Simulation summary

When RhZn2Ga in P21/m is calculated with r2SCAN meta-GGA, the shortest Zn nearest-neighbour distance is 2.423 Å and the distance from Zn to its farthest first-shell neighbor is 2.865 Å.